DFT results

## dissociation of adsorbed CoH(PF3)4 into adsorbed CoH(PF3)3 and PF3 on the Co/Si-terminated CoSi(100) surface bearing 3.8 I atoms per nm², periodic surface cell of 1.56 square nanometres
r2SCAN+rVV10//rev-vdW-DF2 results
remark: the same calculation in rev-vdW-DF2 missed its lab check on clean surfaces' barriers; the search may have missed a lower arrangement of the layer; the slab's lower magnetic state isn't used; the clean surface's value is doubtful
transition-state destabilisation relative to the clean surface, both energies referenced to the gas (positive = less stable): 1.04 eV

## Al(CH3CH(CH2)CH3)3* → Al(CH3CH(CH2)CH3)2* + CH3CH(CH2)CH3* on the mixed Al/Ni-terminated (110) surface of NiAl with 6.1 Cl/nm² preadsorbed, periodic surface cell of 1.64 square nanometres
r2SCAN+rVV10//rev-vdW-DF2 results
remark: the same calculation in rev-vdW-DF2 missed its lab check on clean surfaces' barriers; the saddle has no imaginary mode on a rigid slab; the layer rearranges into a higher form than its reference, and a lower one may exist; the search may have missed a lower arrangement of the layer; the saddle is mainly another motion than the bond's breaking; it binds differently on the clean surface
transition-state destabilisation relative to the clean surface, both energies referenced to the gas (positive = less stable): 0.57 eV